DFT results

r2SCAN+rVV10 run on (0001)-oriented α-Al₂O₃ with its surface hydroxylated to 15.3 bridging OH per nm², surface O atom (bonded to 2 Al, and to Al of the adsorbate; level with the adsorbate-free surface's top heavy atom) beside the adsorbed product of the step O-AlMe(OiPr)* + H2O → O-Al(OH)(OiPr)* + CH4 (earlier: AlMe2(OiPr) monomer binds at O-H and loses Me as CH4), surface coverage 0.73 nm⁻² (remark: the product may have lower forms) finished: shortest O–Al bond length = 1.80 Å, longest O–Al bond = 1.87 Å, bond length between surface O and adsorbate Al = 1.75 Å